Task: estimate the PBEsol+DMFT at 600 K with a fixed double counting, paramagnetic result for Fe2CoRh (Fm-3m, no. 225) (double counting: fixed, kelvin: 600).
Answer: DMFT bandgap Eg in the PM phase 0.0 eV, DMFT long-time local moment along one axis in the paramagnetic state, maximum over sites 2.6 Bohr magnetons and largest DMFT instantaneous local moment m_inst along the spin quantisation axis 2.84 Bohr magnetons